Calculated properties

Crystal; Space group; System; Functional; Remark; Electron affinity χ [eV]
Cu2ThBa2S5(010) surface; No. 12; 6.1-Å-thick slab; PBEsol; -; 3.29
MgSc2SnO6; P-3m1; (10-10) surface, 5.8 Å film; r2SCAN; -; 3.76
ZnCaBaAs2(110) surface; No. 36; 8.4-Å-thick slab; r2SCAN; -; 1.63
ordered Sr0.8Ca0.2O(001) surface; No. 87; 10.1-Å-thick slab; N12-SX; -; 0.97
CdFrP(100) surface; No. 129; 6.7-Å-thick slab; r2SCAN; -; 2.53
ordered InP0.4As0.6(100) surface; No. 119; 6.4-Å-thick slab; PBEsol; -; 4.61
InCdPSe; -; (11-20) surface slab, thickness ≈ 8 Å, indices referred to the ordered cell, As substituted for the outermost P; HISS; -; 3.70
CuMgP(001) surface; No. 129; 18.3-Å-thick slab; HSE06; -; 2.44
MgHg2Te3; Cc; (010) surface, 6.9 Å film; PBEsol+D3(BJ); -; 3.67
Hg2CdSeTe2(010) surface; No. 36; 3.9-Å-thick slab; r2SCAN; -; 3.97
ZnCN2(110) surface; No. 122; 12.4-Å-thick slab; HISS; -; 2.24
Re2STe3; P-1; sheet, 2 layers; HSE06+D3; -; 3.87
In2AlN2As; Imm2; (100) surface, 3.7 Å film; r2SCAN; -; 3.40
GeSiC(110) surface; No. 109; 14.2-Å-thick slab; r2SCAN; -; 5.00
RhLiS2(10-10) surface; No. 164; 6.2-Å-thick slab; r2SCAN; -; 5.39
Ga2TeS; P63mc; sheet, 2 layers; HISS+SOC; doubtful; 3.46